First-principles data

VAu6Ag (P4/mmm), neutral Au vacancy (next to 4 Ag and 8 Au), 32-atom cell, from the pure elements
functional: MACE-MPA-0 (machine-learned potential)
defect formation energy: 0.64 eV

tetragonal intermetallic ScZrTiAl (#129), V_Zr^{0} defect, 32-atom cell, from the pure elements
functional: OFR2
remark: doubtful: it includes the strain energy of another functional's geometry
defect formation energy: 2.70 eV

monoclinic ZnIn6GeN8 (#6), V_In^{0} defect (site 6 of 6), 32-atom cell, from the pure elements
functional: DFT-r2SCAN
defect formation energy: 6.04 eV

tetragonal intermetallic Zr2NiAl8 (#123), V_Zr^{0} defect, 33-atom cell, from the pure elements
functional: DFT (LDA)
remark: doubtful: it includes the strain energy of another functional's geometry
defect formation energy: 2.14 eV

trigonal CsRbHgF6 (cesium rubidium mercury fluoride) (#156), Li_i^{0} defect, 27-atom cell, from the pure elements
functional: DFT-r2SCAN
remark: doubtful
defect formation energy: -5.49 eV

tetragonal ScTi2InC (scandium titanium indium carbide) (#123), V_C^{0} defect, 30-atom cell, from the pure elements
functional: SevenNet-l3i5 (machine-learned potential)
defect formation energy: 2.29 eV

trigonal TiPtS4 (titanium platinum sulfide) (#164), Pt_i^{0} defect, 24-atom cell, from the pure elements
functional: MACE-MPA-0 (machine-learned potential)
remark: doubtful: it includes the strain energy of another functional's geometry
defect formation energy: 0.49 eV

orthorhombic MgSn2O3 (magnesium tin oxide) (#59), Mg_i^{0} defect, 24-atom cell, from the pure elements
functional: LAK
remark: doubtful: it includes the strain energy of another functional's geometry
defect formation energy: 0.12 eV

rhombohedral InCr3VTe8 (indium chromium vanadium telluride) (#160), Cr_Te^{0} defect (next to 2 Cr and 1 V), 26-atom cell, from the pure elements
functional: DFT-PBEsol
defect formation energy: 3.96 eV

Nb2CSSe, V_Nb^{0} defect (6-fold site) in a sheet, 35-atom cell, from the pure elements
functional: r2SCAN+rVV10+SOC
defect formation energy: 6.07 eV

orthorhombic intermetallic YHfNi2Al4 (#38), Al_Hf^{0} defect, 32-atom cell, from the pure elements
functional: GAM
remark: doubtful: it includes the strain energy of another functional's geometry
defect formation energy: 1.67 eV

AlSbSe4 (C2/m), neutral Sb vacancy, 36-atom cell, from the pure elements
functional: r2SCAN+D3(BJ)-ATM
remark: doubtful: it includes the strain energy of another functional's geometry
defect formation energy: 2.99 eV

monoclinic SrAg4Ge2 (strontium silver germanide) (#10), Ag_i^{0} defect, 28-atom cell, from the pure elements
functional: DFT-r2SCAN
defect formation energy: 1.61 eV

GeSi7 (P2/c), neutral Ge interstitial, 32-atom cell, Si-rich
functional: DFT-r2SCAN
defect formation energy: 4.03 eV

PdCuAl2 (P4/mmm), neutral Pd vacancy, 32-atom cell, from the pure elements
functional: SevenNet-0 (machine-learned potential)
remark: doubtful: it relaxed to a cell whose proportions differ from the given one's by over 8%
defect formation energy: 1.66 eV

hexagonal TaNbInC (tantalum niobium indium carbide) (#187), V_C^{0} defect, 32-atom cell, from the pure elements
functional: PET-OMat-S (machine-learned potential)
defect formation energy: 2.56 eV

triclinic In3Ga4PAs6 (#1), Ga_In^{0} defect (next to 3 As and 1 P), 28-atom cell, from the pure elements
functional: DFT-PBEsol
defect formation energy: -0.28 eV

hexagonal CdZn2S2Se (#186), V_S^{0} defect (next to 4 Zn), 48-atom cell, from the pure elements
functional: DFT-r2SCAN
defect formation energy: 3.93 eV

monoclinic SnGe5Si8 (#8), V_Ge^{0} defect (next to 3 Si and 1 Sn), 42-atom cell, from the pure elements
functional: PET-OMat-S (machine-learned potential)
defect formation energy: 1.78 eV

trigonal Ba3HfTi2O9 (barium hafnium titanium oxide) (#164), V_Ba^{0} defect (site 2 of 2), 30-atom cell, from the pure elements
functional: DFT-PBEsol
defect formation energy: 8.97 eV

tetragonal CaIr2SiGe (#107), V_Ir^{0} defect, 25-atom cell, from the pure elements
functional: PET-OMat-S (machine-learned potential)
defect formation energy: 1.84 eV

orthorhombic La2PdSi3 (lanthanum palladium silicide) (#69), V_La^{0} defect (next to 4 Pd and 8 Si), 24-atom cell, from the pure elements
functional: SevenNet-0 (machine-learned potential)
defect formation energy: 3.21 eV

monoclinic Sn2Ge6Se7Te (#6), Ge_Sn^{0} defect (site 1 of 2), 32-atom cell, from the pure elements
functional: DFT-HSE06
remark: doubtful: it includes the strain energy of another functional's geometry
defect formation energy: 0.40 eV

trigonal zinc hexafluorotitanate (#163), V_Ti^{0} defect, 48-atom cell, from the pure elements
functional: DFT-r2SCAN
remark: doubtful: it includes the strain energy of another functional's geometry
defect formation energy: 21.31 eV

trigonal ordered In0.25Ga0.75As (#156), V_Ga^{0} defect (site 2 of 3), 32-atom cell, from the pure elements
functional: DFT-HSE06
remark: doubtful: it includes the strain energy of another functional's geometry
defect formation energy: 4.18 eV

RhPt2Bi4 (C2/m), neutral Rh-on-Bi antisite (5-fold site), 28-atom cell, from the pure elements
functional: PET-OMAD-S (machine-learned potential)
defect formation energy: 2.40 eV

tetragonal intermetallic V3Mo2Rh (#123), v_Mo^{0} defect, 24-atom cell, from the pure elements
functional: PET-MAD-S 1.6 (machine-learned potential)
defect formation energy: 3.17 eV

trigonal ordered InP0.75As0.25 (#156), P_As^{0} defect, 32-atom cell, from the pure elements
functional: DFT-PBEsol
defect formation energy: -0.07 eV

orthorhombic Sn4Sb2TeSe (#42), Te_Sn^{0} defect (next to 2 Sb, 2 Se and 2 Te), 32-atom cell, from the pure elements
functional: DFT-r2SCAN
defect formation energy: 0.41 eV

rhombohedral ordered SnS0.5Se0.5 (#160), V_Sn^{0} defect (next to 3 S), 28-atom cell, from the pure elements
functional: r2SCAN+rVV10
remark: doubtful: it includes the strain energy of another functional's geometry
defect formation energy: 0.67 eV

Sc2CoSi2 (P4/mbm), neutral Si vacancy, 30-atom cell, from the pure elements
functional: r2SCAN+rVV10
defect formation energy: 3.50 eV

tetragonal Pt4InP (platinum indium phosphide) (#123), Pt_In^{0} defect, 24-atom cell, from the pure elements
functional: SevenNet-l3i5 (machine-learned potential)
defect formation energy: 1.69 eV